DFT results

Within r²SCAN shifted to the HSE06 gap with spin–orbit coupling, cubic Rb2UHfO6 (Fm-3m, cubic) is found to have an E_onset (direct absorption, α = 10/μm) of 4.29 eV, an absorption coefficient at 589 nm from direct transitions of 0.00 per μm and an ideal solar cell efficiency η (thickness L = 0.5 μm, direct absorption) of 1.3 %.